Relaxed structures from a DFT study of these cases:
- an O vacancy with added F near the interface of Al2O3 on In-terminated InP(001)
- an O vacancy near the interface of Al2O3 on In-terminated InP(001)

They can include metastable forms and reference structures, such as a clean host or a free molecule. Learned potentials proposed many of the starting structures, and made any amorphous part.

A periodic cell (Al58FH2In56O97P48, charge +1), relaxed in r2SCAN:
262
Lattice="11.8136 0 0 0 11.8136 0 0.3338 0.4991 31.6408" pbc="T T T"
In 6.485 5.742 0.003
In 0.528 0.149 0.082
O 7.903 10.853 0.115
In 9.005 3.07 0.154
In 2.785 3.325 0.213
In 11.508 6.327 0.178
In 6.076 0.055 0.417
In 8.941 9.248 0.939
In 2.956 9.103 1.009
P 4.535 4.78 1.524
P 7.419 1.796 1.687
P 10.3 4.668 1.692
P 1.562 1.742 1.815
P 1.367 7.429 1.838
P 7.322 7.508 1.77
P 10.663 10.806 1.862
P 4.564 10.666 2.034
In 5.904 3.299 3.122
In 8.972 0.335 3.19
In 11.836 3.223 3.176
In 3.075 6.087 3.201
In 8.857 6.113 3.247
In 0.062 9.13 3.309
In 2.987 0.358 3.377
In 5.983 9.016 3.364
P 4.552 1.809 4.729
P 10.373 1.806 4.73
P 1.554 4.647 4.674
P 7.385 4.661 4.721
P 10.37 7.605 4.701
P 7.511 10.599 4.67
P 4.423 7.607 4.765
P 1.564 10.585 4.776
In 0.082 6.15 6.149
In 6.008 0.254 6.153
In 11.847 0.276 6.16
In 3.013 3.214 6.199
In 8.888 3.232 6.209
In 5.95 6.151 6.202
In 8.935 9.115 6.179
In 3.012 9.125 6.255
P 7.434 7.653 7.648
P 1.527 1.726 7.65
P 7.443 1.727 7.679
P 4.476 4.687 7.679
P 10.398 4.703 7.656
P 1.515 7.635 7.676
P 4.517 10.616 7.669
P 10.396 10.602 7.651
In 3.003 0.262 9.128
In 8.928 0.251 9.134
In 5.962 3.215 9.133
In 11.861 3.198 9.117
In 3.008 6.168 9.13
In 8.925 6.191 9.117
In 5.967 9.117 9.138
In 11.852 9.126 9.128
P 10.401 1.723 10.622
P 4.471 1.751 10.6
P 1.512 4.699 10.582
P 7.443 4.717 10.593
P 4.5 7.617 10.613
P 10.385 7.659 10.621
P 1.507 10.605 10.61
P 7.456 10.583 10.607
In 5.98 0.275 12.028
In 8.931 3.247 12.043
In 3.002 3.256 12.042
In 2.97 9.082 12.023
In 11.848 0.239 12.127
In 5.99 6.169 12.116
In 11.86 6.159 12.063
In 8.896 9.106 12.104
P 4.481 10.561 13.419
P 1.511 1.817 13.526
P 7.413 1.813 13.493
P 4.487 4.678 13.574
P 10.381 4.714 13.563
P 1.54 7.601 13.557
P 7.475 7.617 13.636
P 10.344 10.57 13.617
In 3.102 0.334 14.815
In 8.842 0.351 14.971
In 11.894 3.307 15.039
In 3.036 6.155 15.045
In 11.763 8.937 15.024
In 5.942 9.177 14.955
In 5.899 3.154 15.065
In 8.93 6.094 15.144
P 1.534 10.626 16.139
P 7.262 10.787 16.417
P 4.679 1.398 16.483
P 10.322 1.867 16.455
P 4.598 7.625 16.503
P 7.397 4.602 16.612
P 1.556 4.745 16.605
P 10.442 7.471 16.713
In 11.611 11.811 17.45
In 3.124 2.997 17.501
In 2.972 9.148 17.572
In 8.858 9.277 17.576
In 6.389 6.489 17.968
In 8.844 3.111 18.155
In 0.406 6.268 18.415
O 1.357 8.104 18.431
O 10.168 10.763 18.441
In 6.348 11.924 18.627
O 7.428 8.114 18.666
F 1.403 2.102 18.816
O 4.35 3.281 19.142
O 7.901 1.508 19.153
H 9.708 4.145 19.243
O 2.516 10.315 19.301
O 7.887 10.575 19.65
O 3.28 5.979 19.656
O 4.521 0.565 19.797
Al 1.244 9.153 19.84
O 5.247 9.805 19.812
O 0.561 4.656 19.915
O 5.988 5.807 19.942
Al 4.509 4.807 19.961
Al 6.867 9.174 19.99
Al 9.729 10.661 20.181
Al 1.041 2.996 20.276
Al 3.884 10.787 20.327
O 11.584 9.866 20.433
O 11.664 7.131 20.606
Al 4.409 2.184 20.71
Al 8.018 1.455 20.941
O 11.39 2.37 21.012
O 6.264 2.171 21.112
Al 3.005 6.824 21.126
O 2.236 8.376 21.116
O 2.528 2.909 21.206
O 9.707 0.364 21.252
O 9.37 9.367 21.346
Al 0.341 5.638 21.366
O 7.004 8.137 21.442
O 4.699 3.982 21.548
Al 6.082 6.632 21.547
Al 10.941 8.488 21.584
O 8.549 3.057 21.687
O 3.115 10.654 22.014
Al 10.25 3.315 22.112
Al 6.647 3.656 22.122
O 2.011 5.662 22.104
O 4.437 6.845 22.147
O 7.392 12.024 22.146
Al 11.273 0.912 22.191
O 4.263 1.163 22.337
O 10.875 4.942 22.386
Al 3.009 4.08 22.558
O 6.86 5.396 22.551
Al 8.38 8.491 22.624
O 1.203 0.88 22.653
O 9.864 7.443 22.698
Al 2.117 9.256 22.675
Al 5.955 1.064 22.796
O 0.308 9.012 22.859
Al 2.854 12.117 23.028
Al 8.894 11.502 23.099
O 10.891 2.269 23.422
O 10.763 11.437 23.374
O 6.469 2.661 23.568
Al 10.197 6.06 23.7
O 1.571 3.722 23.765
O 2.874 8.114 23.816
O 8.516 9.914 23.786
O 4.093 4.721 23.852
Al 3.764 6.545 23.974
O 7.574 7.659 24.027
Al 1.151 2.031 24.076
Al 11.772 10.221 24.111
O 8.768 1.11 24.201
Al 7.18 5.978 24.246
O 1.79 10.363 24.308
O 8.886 5.157 24.428
O 6.118 0.401 24.558
O 2.802 1.251 24.565
O 11.692 6.34 24.622
Al 7.251 1.739 24.832
Al 1.147 5.093 24.89
O 5.273 6.795 24.857
Al 10.235 1.632 25.155
Al 8.168 8.912 25.269
Al 2.405 8.975 25.293
O 12.036 1.432 25.432
Al 4.982 4.575 25.387
O 6.734 4.737 25.423
O 2.587 5.937 25.393
O 6.346 9.54 25.544
O 10.952 9.546 25.492
O 9.432 7.542 25.736
Al 8.467 4.124 25.908
Al 11.357 7.75 25.901
O 10.175 3.317 25.981
Al 5.399 8.139 26.038
Al 6.061 11.208 26.043
Al 3.699 1.395 26.103
O 4.597 2.966 26.123
O 7.782 2.496 26.269
O 1.236 8.307 26.401
O 3.733 8.723 26.394
O 9.706 0.459 26.515
O 1.024 4.252 26.462
O 4.547 11.779 26.724
O 8.559 9.698 26.877
Al 10.23 10.51 26.936
Al 0.734 0.971 27.031
O 4.479 5.32 27.023
Al 2.605 5.069 27.168
O 11.085 6.527 27.22
Al 9.319 6.634 27.247
O 6.545 7.442 27.24
O 2.378 1.437 27.315
Al 11.383 3.592 27.261
O 12.055 11.166 27.255
O 8.634 5.039 27.443
O 6.919 12.07 27.381
Al 8.394 1.281 27.615
Al 2.591 8.067 27.781
Al 4.817 3.632 27.894
O 11.512 1.992 28.056
O 1.911 6.407 28.123
Al 7.628 8.851 28.246
Al 5.544 6.323 28.282
O 3.076 3.777 28.383
O 10.786 9.441 28.446
Al 5.38 12.12 28.527
O 4.887 2.04 28.583
Al 12.074 6.13 28.59
O 4.138 7.52 28.581
O 6.048 9.693 28.584
O 6.152 4.621 28.653
O 8.831 7.477 28.654
O 8.557 2.673 28.776
O 11.658 4.427 28.835
Al 0.403 10.362 28.794
Al 7.881 4.256 28.922
O 1.993 9.511 28.87
Al 3.071 1.912 28.955
O 9.21 12.115 29.041
O 3.682 11.935 29.333
Al 10.652 1.223 29.439
Al 5.167 8.562 29.572
Al 9.985 8.405 29.691
O 11.461 7.129 29.819
O 8.437 9.537 29.754
O 6.15 7.118 29.916
O 11.792 11.714 29.909
Al 3.019 10.498 29.981
Al 8.046 11.206 30.009
O 6.448 12.018 30.006
O 1.736 2.149 30.143
Al 0.571 3.494 30.191
O 8.138 4.855 30.613
O 10.914 2.487 30.738
O 4.181 9.383 30.723
H 4.288 2.974 30.859
O 1.296 4.75 31.187
O 10.356 8.459 31.439
O 2.114 10.841 31.437

A periodic cell (Al58FH2In56O97P48, charge -1), relaxed in r2SCAN:
262
Lattice="11.8136 0 0 0 11.8136 0 0.3338 0.4991 31.6408" pbc="T T T"
In 6.455 5.719 0.005
In 0.512 0.139 0.076
In 8.986 3.049 0.134
O 7.885 10.852 0.11
In 2.764 3.305 0.217
In 11.508 6.293 0.162
In 6.06 0.05 0.421
In 8.922 9.233 0.901
In 2.941 9.089 1.007
P 4.518 4.76 1.541
P 7.412 1.785 1.692
P 10.286 4.646 1.685
P 1.548 1.722 1.822
P 1.358 7.408 1.837
P 7.314 7.492 1.762
P 10.645 10.783 1.853
P 4.554 10.647 2.037
In 5.898 3.284 3.137
In 8.965 0.314 3.195
In 11.822 3.206 3.182
In 3.066 6.075 3.216
In 8.851 6.097 3.244
In 0.048 9.112 3.306
In 2.978 0.337 3.386
In 5.981 8.998 3.367
P 4.547 1.787 4.736
P 10.368 1.783 4.737
P 1.547 4.626 4.681
P 7.385 4.646 4.728
P 10.366 7.583 4.704
P 7.508 10.579 4.676
P 4.423 7.589 4.773
P 1.556 10.561 4.781
In 6.005 0.233 6.172
In 11.845 0.255 6.181
In 3.01 3.193 6.215
In 8.886 3.212 6.226
In 0.079 6.13 6.167
In 5.95 6.133 6.223
In 8.935 9.094 6.194
In 3.009 9.105 6.271
P 1.53 1.703 7.664
P 7.445 1.704 7.692
P 4.477 4.663 7.689
P 10.4 4.68 7.668
P 1.518 7.609 7.687
P 7.438 7.634 7.661
P 4.517 10.594 7.68
P 10.399 10.574 7.664
In 11.866 3.178 9.148
In 8.932 6.172 9.145
In 3.004 0.236 9.159
In 8.931 0.225 9.162
In 5.964 3.192 9.162
In 3.011 6.142 9.161
In 5.975 9.101 9.166
In 11.861 9.101 9.161
P 4.479 1.722 10.618
P 10.415 1.688 10.634
P 1.516 4.676 10.607
P 7.452 4.693 10.605
P 4.508 7.597 10.623
P 10.397 7.631 10.642
P 1.514 10.579 10.633
P 7.464 10.56 10.631
In 5.989 0.257 12.078
In 2.993 3.209 12.079
In 8.947 3.219 12.066
In 11.872 6.139 12.122
In 6.007 6.157 12.144
In 2.989 9.059 12.065
In 8.924 9.092 12.147
In 11.848 0.204 12.181
P 7.448 1.784 13.514
P 4.51 10.527 13.453
P 1.519 1.772 13.565
P 4.492 4.655 13.562
P 10.408 4.654 13.582
P 1.545 7.603 13.589
P 7.507 7.585 13.649
P 10.35 10.547 13.664
In 3.047 12.03 14.877
In 6.017 9.174 15.009
In 8.88 0.357 15.07
In 5.95 3.175 15.057
In 11.867 3.217 15.131
In 3.043 6.126 15.055
In 11.816 8.97 15.132
In 8.973 6.054 15.171
P 1.455 10.706 16.307
P 4.656 1.442 16.429
P 4.643 7.579 16.473
P 7.3 10.772 16.482
P 10.397 1.743 16.585
P 7.416 4.586 16.632
P 1.558 4.721 16.592
P 10.456 7.418 16.728
In 2.959 9.096 17.445
In 3.131 3.021 17.536
In 9.143 9.467 17.66
In 11.327 11.496 17.911
In 6.473 6.533 17.967
In 8.834 3.001 18.147
In 0.346 6.203 18.423
O 1.457 7.946 18.369
In 6.076 0.292 18.458
O 7.465 8.187 18.579
F 1.494 2.1 18.786
O 7.766 1.427 19.149
O 4.416 3.319 19.127
H 9.582 4.069 19.291
O 2.656 10.118 19.304
O 8.474 10.374 19.545
O 3.354 5.987 19.65
O 4.308 0.667 19.746
Al 1.281 9.006 19.747
O 5.564 10.196 19.795
O 0.644 4.585 19.869
Al 7.101 9.291 19.916
Al 4.589 4.837 19.956
O 6.062 5.849 19.951
O 11.39 9.326 20.051
O 11.493 11.775 20.116
Al 1.057 2.926 20.245
Al 3.935 10.828 20.303
Al 10.042 10.676 20.388
O 11.649 6.922 20.627
Al 4.35 2.224 20.713
Al 7.922 1.413 20.959
O 11.373 2.463 21.025
O 6.208 2.175 21.124
Al 3.032 6.79 21.121
O 2.206 8.307 21.108
O 2.549 2.909 21.186
O 9.486 0.486 21.395
Al 0.383 5.476 21.367
O 7.108 8.232 21.398
Al 6.152 6.715 21.534
Al 10.925 8.323 21.525
O 4.704 4.018 21.551
O 8.479 3.065 21.711
O 9.551 9.551 21.673
Al 11.347 0.765 21.763
O 3.135 10.638 21.986
Al 10.206 3.239 22.149
Al 6.654 3.673 22.118
O 2.053 5.621 22.104
O 4.482 6.894 22.133
O 7.249 11.96 22.157
O 4.218 1.184 22.335
O 10.874 4.872 22.395
O 1.195 0.903 22.551
Al 3.022 4.058 22.558
O 6.862 5.438 22.556
O 9.8 7.37 22.648
Al 2.114 9.24 22.628
Al 8.417 8.572 22.693
O 0.298 9.024 22.72
Al 5.893 1.076 22.805
Al 8.901 11.526 23.034
Al 2.809 12.127 22.989
O 10.806 11.478 23.248
O 10.92 2.329 23.49
O 6.428 2.683 23.575
Al 10.192 5.998 23.642
O 1.572 3.705 23.75
O 2.844 8.091 23.793
O 4.098 4.728 23.854
O 8.479 9.991 23.886
Al 0.966 2.03 23.955
Al 3.773 6.547 23.953
O 7.554 7.704 24.042
Al 11.724 10.215 23.993
O 8.75 1.122 24.18
Al 7.169 6.012 24.25
O 1.742 10.324 24.25
O 2.74 1.205 24.547
O 8.873 5.182 24.455
O 6.067 0.442 24.591
O 11.662 6.337 24.599
Al 7.243 1.749 24.808
Al 1.131 5.08 24.857
O 5.26 6.829 24.859
Al 10.229 1.635 25.106
Al 2.354 8.961 25.255
Al 8.124 8.954 25.304
O 12.017 1.424 25.428
Al 4.977 4.54 25.375
O 6.718 4.757 25.424
O 2.565 5.93 25.381
O 10.945 9.555 25.427
O 6.31 9.564 25.594
O 9.395 7.587 25.771
Al 8.447 4.126 25.909
Al 11.314 7.75 25.872
O 10.137 3.309 26.007
Al 5.365 8.155 26.046
Al 3.649 1.375 26.055
O 4.561 2.949 26.126
Al 6.035 11.241 26.052
O 7.742 2.5 26.265
O 0.996 4.261 26.447
O 1.199 8.299 26.388
O 3.687 8.733 26.372
O 9.687 0.463 26.503
O 4.524 11.797 26.753
O 8.544 9.722 26.913
Al 10.225 10.514 26.89
Al 0.722 0.96 27.001
O 4.46 5.31 27.008
Al 2.58 5.07 27.134
Al 11.373 3.574 27.244
O 11.054 6.519 27.201
Al 9.29 6.637 27.247
O 6.521 7.45 27.248
O 12.033 11.16 27.244
O 2.36 1.424 27.313
O 8.597 5.046 27.449
O 6.898 12.075 27.409
Al 8.38 1.286 27.596
Al 2.562 8.068 27.751
Al 4.78 3.629 27.886
O 11.517 1.982 28.057
O 1.895 6.405 28.108
Al 5.518 6.315 28.263
Al 7.626 8.854 28.264
O 3.039 3.779 28.37
O 10.78 9.42 28.427
Al 5.355 12.147 28.53
O 4.861 2.058 28.621
O 6.12 4.616 28.65
Al 12.055 6.121 28.557
O 4.119 7.528 28.553
O 6.059 9.682 28.637
O 8.812 7.469 28.671
O 8.529 2.672 28.776
O 11.644 4.418 28.824
Al 0.385 10.352 28.776
Al 3.044 1.908 28.939
Al 7.849 4.252 28.913
O 1.975 9.508 28.862
O 9.192 12.121 29.043
O 3.661 11.934 29.344
Al 10.647 1.208 29.424
Al 5.144 8.543 29.573
Al 9.988 8.394 29.683
O 11.451 7.104 29.806
O 8.45 9.538 29.778
O 6.1 7.086 29.927
O 11.781 11.698 29.905
Al 2.998 10.491 29.976
Al 8.022 11.207 29.997
O 6.424 12.024 30.016
O 1.73 2.146 30.153
Al 0.558 3.486 30.173
O 8.109 4.84 30.613
O 10.904 2.473 30.73
O 4.149 9.362 30.72
H 4.291 2.988 30.876
O 1.276 4.737 31.189
O 10.368 8.442 31.433
O 2.1 10.831 31.441

A periodic cell (Al58FH2In56O97P48, net moment 1 μB), relaxed in r2SCAN:
262
Lattice="11.8136 0 0 0 11.8136 0 0.3338 0.4991 31.6408" pbc="T T T"
In 6.46 5.719 0
In 0.514 0.138 0.071
In 8.99 3.053 0.141
O 7.897 10.855 0.107
In 2.765 3.312 0.215
In 11.508 6.3 0.163
In 6.069 0.046 0.421
In 8.932 9.237 0.908
In 2.944 9.089 1.004
P 4.522 4.762 1.54
P 7.415 1.785 1.695
P 10.291 4.651 1.689
P 1.551 1.723 1.818
P 1.36 7.411 1.84
P 7.319 7.495 1.76
P 10.652 10.789 1.858
P 4.558 10.648 2.035
In 5.901 3.287 3.135
In 8.97 0.318 3.197
In 11.829 3.208 3.181
In 3.07 6.078 3.214
In 8.854 6.101 3.245
In 0.054 9.117 3.309
In 2.983 0.342 3.382
In 5.985 9 3.364
P 4.55 1.791 4.738
P 10.373 1.788 4.742
P 1.551 4.63 4.684
P 7.387 4.651 4.731
P 10.369 7.589 4.708
P 7.511 10.582 4.679
P 4.428 7.593 4.775
P 1.561 10.568 4.785
In 6.009 0.239 6.168
In 11.85 0.262 6.182
In 3.014 3.199 6.214
In 8.89 3.218 6.224
In 0.082 6.136 6.163
In 5.953 6.138 6.222
In 8.938 9.1 6.195
In 3.014 9.11 6.268
P 1.534 1.713 7.672
P 7.447 1.711 7.695
P 4.48 4.67 7.697
P 10.403 4.688 7.671
P 1.522 7.615 7.69
P 7.44 7.639 7.668
P 4.521 10.6 7.683
P 10.402 10.582 7.671
In 11.87 3.191 9.146
In 8.934 6.176 9.143
In 3.013 0.244 9.155
In 8.934 0.236 9.161
In 5.968 3.198 9.16
In 3.011 6.15 9.16
In 5.976 9.109 9.164
In 11.864 9.107 9.156
P 4.484 1.729 10.629
P 10.415 1.706 10.639
P 1.515 4.69 10.62
P 7.455 4.698 10.615
P 4.508 7.606 10.631
P 10.402 7.634 10.646
P 1.52 10.586 10.633
P 7.463 10.571 10.637
In 5.997 0.269 12.081
In 2.998 3.221 12.075
In 8.949 3.23 12.073
In 6.003 6.161 12.137
In 11.871 6.151 12.131
In 2.988 9.067 12.062
In 8.925 9.096 12.131
In 11.858 0.221 12.159
P 7.466 1.783 13.536
P 4.503 10.541 13.461
P 1.516 1.786 13.57
P 4.492 4.662 13.572
P 10.405 4.668 13.611
P 1.537 7.627 13.608
P 7.507 7.596 13.647
P 10.357 10.561 13.645
In 3.054 0.247 14.872
In 3.031 6.133 15.048
In 6.016 9.182 14.99
In 8.906 0.338 15.066
In 5.962 3.185 15.052
In 11.867 3.217 15.133
In 11.804 9.016 15.12
In 8.959 6.081 15.174
P 1.463 10.724 16.324
P 4.66 1.458 16.433
P 4.636 7.589 16.456
P 7.304 10.784 16.482
P 10.382 1.747 16.617
P 7.42 4.592 16.639
P 1.55 4.725 16.599
P 10.487 7.449 16.734
In 3.137 3.038 17.54
In 2.975 9.105 17.454
In 8.975 9.282 17.619
In 6.394 6.492 17.971
In 11.612 11.774 18.03
In 8.813 3.018 18.18
O 1.468 7.958 18.361
In 6.055 0.321 18.465
In 0.39 6.202 18.454
O 7.383 8.158 18.593
F 1.438 2.063 18.79
O 4.406 3.321 19.135
O 7.767 1.416 19.153
H 9.579 4.084 19.31
O 2.66 10.132 19.306
O 8.548 10.316 19.457
O 4.286 0.676 19.742
O 3.337 5.985 19.653
Al 1.286 9.011 19.745
O 5.592 10.234 19.804
O 0.645 4.582 19.882
Al 7.11 9.301 19.928
Al 4.568 4.832 19.978
O 6.044 5.837 19.96
O 11.386 9.339 20.013
O 11.523 11.791 20.151
Al 1.046 2.922 20.261
Al 3.941 10.838 20.316
Al 10.061 10.676 20.383
O 11.659 6.926 20.615
Al 4.342 2.22 20.729
Al 7.916 1.411 20.966
O 11.349 2.467 21.006
O 6.202 2.174 21.12
Al 3.028 6.79 21.131
O 2.207 8.309 21.1
O 2.54 2.902 21.188
O 9.481 0.462 21.376
Al 0.378 5.48 21.38
O 7.108 8.232 21.393
Al 6.149 6.713 21.541
Al 10.921 8.325 21.509
O 4.688 4.005 21.563
O 9.538 9.541 21.643
O 8.474 3.058 21.709
Al 11.324 0.802 21.834
O 3.14 10.63 21.986
Al 10.197 3.249 22.146
Al 6.646 3.666 22.126
O 2.048 5.619 22.108
O 4.479 6.889 22.132
O 7.243 11.947 22.144
O 4.216 1.167 22.335
O 10.868 4.874 22.402
O 1.199 0.898 22.557
Al 3.012 4.055 22.57
O 6.855 5.43 22.554
O 9.809 7.369 22.636
Al 2.113 9.236 22.626
Al 8.421 8.562 22.691
O 0.294 9.036 22.693
Al 5.889 1.058 22.815
Al 8.889 11.516 23.034
Al 2.807 12.11 23
O 10.792 11.461 23.247
O 10.921 2.276 23.443
O 6.422 2.668 23.575
Al 10.184 6.007 23.654
O 1.562 3.703 23.751
O 2.837 8.084 23.788
O 4.093 4.722 23.861
O 8.48 9.978 23.875
Al 0.994 2.019 23.971
Al 3.768 6.541 23.971
O 7.558 7.693 24.029
Al 11.722 10.206 23.99
O 8.742 1.119 24.166
O 1.743 10.321 24.238
Al 7.153 6.008 24.254
O 8.864 5.176 24.445
O 2.739 1.205 24.549
O 6.07 0.425 24.587
O 11.662 6.339 24.596
Al 7.238 1.738 24.814
Al 1.126 5.081 24.864
O 5.267 6.829 24.852
Al 10.224 1.621 25.101
Al 8.123 8.943 25.3
Al 2.355 8.958 25.254
O 12.013 1.418 25.422
Al 4.976 4.517 25.379
O 6.714 4.743 25.419
O 2.562 5.932 25.38
O 10.945 9.545 25.42
O 6.313 9.554 25.584
O 9.396 7.573 25.76
Al 8.448 4.119 25.902
Al 11.316 7.747 25.877
O 10.145 3.305 25.978
Al 5.366 8.149 26.05
Al 3.647 1.364 26.066
O 4.565 2.931 26.126
Al 6.033 11.227 26.055
O 7.749 2.493 26.262
O 0.995 4.255 26.446
O 1.199 8.297 26.384
O 3.688 8.729 26.366
O 9.681 0.453 26.488
O 4.519 11.782 26.748
O 8.544 9.711 26.904
Al 10.222 10.507 26.89
Al 0.713 0.956 27.002
O 4.46 5.298 27.001
Al 2.58 5.063 27.141
Al 11.365 3.572 27.24
O 11.056 6.515 27.199
Al 9.291 6.63 27.244
O 6.527 7.439 27.24
O 12.028 11.154 27.238
O 2.353 1.417 27.313
O 8.605 5.036 27.442
O 6.895 12.071 27.402
Al 8.38 1.276 27.595
Al 2.561 8.063 27.75
Al 4.782 3.619 27.89
O 11.502 1.978 28.047
O 1.892 6.401 28.106
Al 5.522 6.306 28.26
Al 7.625 8.847 28.261
O 3.04 3.771 28.369
O 10.777 9.415 28.422
O 4.122 7.52 28.542
Al 5.354 12.134 28.533
O 4.859 2.046 28.618
O 6.125 4.607 28.642
Al 12.053 6.116 28.56
O 6.052 9.674 28.619
O 8.812 7.464 28.666
O 8.538 2.664 28.769
O 11.642 4.412 28.819
Al 0.381 10.349 28.774
Al 3.041 1.899 28.941
Al 7.855 4.243 28.911
O 1.972 9.503 28.857
O 9.194 12.11 29.031
O 3.659 11.926 29.342
Al 10.64 1.209 29.424
Al 5.143 8.538 29.566
Al 9.986 8.391 29.681
O 11.444 7.099 29.806
O 8.444 9.531 29.771
O 6.102 7.082 29.92
O 11.778 11.698 29.899
Al 2.995 10.483 29.974
Al 8.028 11.202 29.997
O 6.427 12.013 30.015
O 1.724 2.142 30.149
Al 0.555 3.485 30.174
O 8.112 4.834 30.61
O 10.901 2.473 30.729
O 4.147 9.354 30.715
H 4.285 2.995 30.865
O 1.275 4.738 31.185
O 10.373 8.451 31.429
O 2.098 10.825 31.438
